Simulation summary

orthorhombic Zr<sub>3</sub>HfO<sub>8</sub> (Amm2, orthorhombic), +0.75% biaxial strain in the (001) plane
functional: PBEsol
unit-cell edge length a: 3.606 angstrom
length of lattice vector b: 7.211 angstrom
lattice constant c: 10.30 angstrom
density: 7.196 g/cm^3
average distance from each atom to its closest neighbor: 2.078 angstrom
shortest O nearest-neighbour distance: 2.068 angstrom

AlB2-type YB2 (P6/mmm)
functional: PBEsol
unit-cell edge length a: 3.273 angstrom
lattice constant c: 3.822 angstrom
density: 5.176 g/cm^3
average distance from each atom to its closest neighbor: 2.156 angstrom
expt.: a = 3.298 Å (AlB2 type), density 5.07 g/cm³ (AlB2 type, calculated from lattice constants, X-ray density)